DFT results

Compound & System & Method & Remark & Result \\
\hline
a shorted capacitor of polar (Pca21) Hf0.5Zr0.5O2 (001) between RuAl(110) electrodes & 8 cation planes thick, ordered alloy, CsCl-type RuAl strained to fit the film, abrupt single-domain model, polarization counted from cubic fluorite, with 1/2 N added for each outermost cation at its top interface, polarized toward the top interface, at the interface that the polarization points toward & r2SCAN+rVV10 & not checked against measurements & areal density of O(film)–Al(electrode) contacts 7.6 per nm²; shortest contact distance between film O and electrode Al atoms 1.81 angstrom; interatomic distance averaged over O(film)···Al(electrode) contacts 1.93 angstrom; areal density of N(film)–Al(electrode) contacts 3.8 per nm²; shortest contact distance between film N and electrode Al atoms 1.85 angstrom; interatomic distance averaged over N(film)···Al(electrode) contacts 1.92 angstrom \\
shorted capacitor of tetragonal (P42/nmc) ZrO2 (100) between RuAl(110) electrodes & 8 cation planes thick, clamped to the polar phase's lattice, pseudocubic indices, fourfold axis in the plane along the polar phase's long axis, CsCl-type RuAl strained to fit the film, abrupt single-domain model, at the wider of its two interfaces & r2SCAN+rVV10 & not checked against measurements & areal density of O(film)–Al(electrode) contacts 7.5 per nm²; shortest contact distance between film O and electrode Al atoms 1.81 angstrom; interatomic distance averaged over O(film)···Al(electrode) contacts 1.82 angstrom; areal density of O(film)–Ru(electrode) contacts 10.0 per nm²; shortest contact distance between film O and electrode Ru atoms 2.21 angstrom; interatomic distance averaged over O(film)···Ru(electrode) contacts 2.29 angstrom \\